DFT results

With r²SCAN ΔSCF on r²SCAN+rVV10 geometries, we obtain for a surface Pt atom (bonded to H and 9 Pt, and to As of the adsorbate; 0.1 Å above the adsorbate-free surface's top heavy atom) beside reacted AsH3 (split into As (on Pt) and 3 × H (on Pt)) on adsorbate-free Pt(111) (coverage 0.94 per nm²) (remark: its lab check passed, but had no case like this; other products may be lower) a Pt 4f7/2 core-level binding energy relative to EF (calibrated against one experimental peak) of 71.47 eV, a Pt 4f7/2 BE shift from the substrate signal of 0.41 eV, a Pt 4f7/2 XPS shift due to initial-state effects, measured from the substrate's own peak of 0.04 eV and a Pt 4f7/2 final-state shift vs. the substrate line of 0.37 eV.